Mg2Sb (I4/mmm, No. 139) was studied in DFT-r2SCAN, where its Bader partial charge averaged over Mg sites equals 1.32 e and its Bader partial charge averaged over Sb sites equals -2.64 e.